With r2SCAN+rVV10, we obtain for BaZn2Sb2 in Pnma a shear modulus G of 25 GPa and an elastic modulus (E) of 64 GPa.

Calculations on the (211) ThTaN3 surface in Pmn21 with PBEsol yield a surface energy γ of 1.63 J/m².